PET-OMat-S (machine-learned potential) predicts that S3 Se1 Te1 Zn5 (space group R3m) (+3% biaxial strain in the (10-10) plane, other dimensions held) has an energy relative to the unstrained cell of 16.52 meV/atom and a mean in-plane stress, positive in tension of 3.640 GPa. PET-MAD-S 1.6 (machine-learned potential) predicts that Ba1 F1 Ni1 P1 (space group P4/nmm) (-1.6% biaxial strain in the (001) plane) has an energy relative to the unstrained cell of 3.249 meV/atom and a mean in-plane stress, positive in tension of -1.769 GPa. DFT-LDA predicts that I1 Se1 Y1 (space group Pmmn) (-3% biaxial strain in the (001) plane) has an energy relative to the unstrained cell of 16.81 meV/atom and a mean in-plane stress, positive in tension of -2.776 GPa. r2SCAN meta-GGA predicts that Cl4 Cu1 Ga1 (space group I-4) (-1% biaxial strain in the (001) plane) has an energy relative to the unstrained cell of 0.157 meV/atom and a mean in-plane stress, positive in tension of -0.093 GPa. r2SCAN meta-GGA gives Cd4 Se1 Te5 Zn2 (space group P3m1) (+1.5% biaxial strain in the (0001) plane) an energy relative to the unstrained cell of 3.494 meV/atom and a mean in-plane stress, positive in tension of 1.152 GPa. PET-OMat-S (machine-learned potential) predicts that Bi1 Mg1 Rb1 (space group P4/nmm) (-2.25% biaxial strain in the (110) plane, other dimensions held) has an energy relative to the unstrained cell of 5.238 meV/atom and a mean in-plane stress, positive in tension of -1.079 GPa. PET-OMat-S (machine-learned potential) predicts that ordered MgSe0.5Te0.5 (space group R-3m) (+1% uniaxial strain along [1-100], other dimensions held) has an energy relative to the unstrained cell of 0.709 meV/atom and a uniaxial stress, positive in tension of 0.957 GPa. DFT (PBEsol) gives Al2 N1 P1 (space group Cm) (-2% uniaxial strain along [100]) an energy relative to the unstrained cell of 3.825 meV/atom and a uniaxial stress, positive in tension of -4.135 GPa. DFT (PBEsol) predicts that Cd2 Ge1 P4 Sn1 (space group I-4) (+2.4% biaxial strain in the (100) plane) has an energy relative to the unstrained cell of 7.489 meV/atom and a mean in-plane stress, positive in tension of 2.077 GPa. rev-vdW-DF2 gives Ga2SeS (space group R3m) (-1% biaxial strain in the (0001) plane) an energy relative to the unstrained cell of 1.961 meV/atom and a mean in-plane stress, positive in tension of -1.237 GPa. r2SCAN meta-GGA predicts that hexagonal yttrium sesquioxide (space group P-3m1) (+5.4% shear strain between [0001] and [11-20]) has an energy relative to the unstrained cell of 10.84 meV/atom and a shear stress of 4.736 GPa. r2SCAN meta-GGA predicts that Bi5 O12 Sb1 W1 (space group P1) (+4.5% biaxial strain in the (010) plane) has an energy relative to the unstrained cell of 17.56 meV/atom and a mean in-plane stress, positive in tension of 3.395 GPa. PET-OMAD-S+D3(BJ) (machine-learned potential) predicts that tetragonal scheelite bismuth vanadium tetraoxide (+3% biaxial strain in the (110) plane, other dimensions held) has an energy relative to the unstrained cell of 19.66 meV/atom and a mean in-plane stress, positive in tension of 7.679 GPa. BLYP+U predicts that Hg2 Mg1 Te6 Zn3 (space group P3m1) (-2.4% uniaxial strain along [0001]) has an energy relative to the unstrained cell of 3.638 meV/atom and a uniaxial stress, positive in tension of -1.388 GPa. r2SCAN meta-GGA predicts that double perovskite tricalcium tungstate (-1.2% biaxial strain in the (100) plane) has an energy relative to the unstrained cell of 2.885 meV/atom and a mean in-plane stress, positive in tension of -3.039 GPa. PET-MAD-S 1.6+D3(BJ) (machine-learned potential) predicts that high-temperature hexagonal barium aluminum oxide (+1.5% uniaxial strain along [1-100], other dimensions held) has an energy relative to the unstrained cell of 1.502 meV/atom and a uniaxial stress, positive in tension of 2.156 GPa. PET-OMat-S (machine-learned potential) predicts that silicon(IV) oxide (SiO2) (space group P6322) (+1.12% shear strain between [11-20] and [1-100]) has an energy relative to the unstrained cell of 0.043 meV/atom and a shear stress of 0.312 GPa. DFT (PBEsol) predicts that ordered Hg0.5Zn0.5Te (space group P-4m2) (+1.5% biaxial strain in the (001) plane) has an energy relative to the unstrained cell of 2.089 meV/atom and a mean in-plane stress, positive in tension of 0.727 GPa. DFT (PBEsol) predicts that strontium hafnium oxide (SrHfO3) (space group R-3) (+2% biaxial strain in the (0001) plane, other dimensions held) has an energy relative to the unstrained cell of 12.64 meV/atom and a mean in-plane stress, positive in tension of 6.683 GPa. HSEsol gives Sn5GeSi4C2 (space group Cm) (+1% biaxial strain in the (001) plane) an energy relative to the unstrained cell of 2.701 meV/atom and a mean in-plane stress, positive in tension of 2.008 GPa. rVV10 predicts that SbS2 (space group C2/m) (+1% biaxial strain in the (001) plane, other dimensions held) has an energy relative to the unstrained cell of 1.344 meV/atom and a mean in-plane stress, positive in tension of 0.860 GPa. r2SCAN meta-GGA gives ilmenite zinc tin trioxide (+3.6% uniaxial strain along [0001]) an energy relative to the unstrained cell of 8.330 meV/atom and a uniaxial stress, positive in tension of 6.537 GPa. BEEF-vdW gives ordered Sn0.5Ge2.5N4 (space group F-43m) (+1.6% biaxial strain in the (001) plane, other dimensions held) an energy relative to the unstrained cell of 6.749 meV/atom and a mean in-plane stress, positive in tension of 6.287 GPa. DFT (PBEsol) predicts that thallium(I) hexafluoroarsenate (TlAsF6) (space group R-3) (-1.5% biaxial strain in the (11-20) plane) has an energy relative to the unstrained cell of 0.761 meV/atom and a mean in-plane stress, positive in tension of -0.551 GPa. SevenNet-0 (machine-learned potential) predicts that calcium monoaluminate (CaAl2O4) (space group P21/m) (-1.6% biaxial strain in the (001) plane) has an energy relative to the unstrained cell of 5.976 meV/atom and a mean in-plane stress, positive in tension of -5.709 GPa. r2SCAN meta-GGA gives ordered Ga0.5Al0.5Sb (space group P3m1) (+1% uniaxial strain along [0001]) an energy relative to the unstrained cell of 0.978 meV/atom and a uniaxial stress, positive in tension of 1.106 GPa. r2SCAN meta-GGA gives elemental silicon-III (-2.4% biaxial strain in the (001) plane) an energy relative to the unstrained cell of 15.07 meV/atom and a mean in-plane stress, positive in tension of -5.525 GPa. DFT (PBEsol) predicts that rhombohedral barium metatitanate (+2.4% biaxial strain in the (0001) plane) has an energy relative to the unstrained cell of 13.88 meV/atom and a mean in-plane stress, positive in tension of 6.860 GPa. DFT (PBEsol) predicts that ordered Si0.5Sn0.5 (space group P-6m2) (-1% biaxial strain in the (0001) plane) has an energy relative to the unstrained cell of 2.538 meV/atom and a mean in-plane stress, positive in tension of -1.538 GPa. r2SCAN meta-GGA predicts that cubic diamond (carbon) (+3% shear strain between [110] and [001]) has an energy relative to the unstrained cell of 9.310 meV/atom and a shear stress of 17.57 GPa. r2SCAN meta-GGA gives Cs1 Fr3 H4 Pt2 (space group Amm2) (+3% biaxial strain in the (100) plane) an energy relative to the unstrained cell of 4.547 meV/atom and a mean in-plane stress, positive in tension of 0.811 GPa. r²SCAN+D3(BJ) gives BaSiF6 (space group Fm-3m) (+1.5% biaxial strain in the (001) plane) an energy relative to the unstrained cell of 3.418 meV/atom and a mean in-plane stress, positive in tension of 1.775 GPa.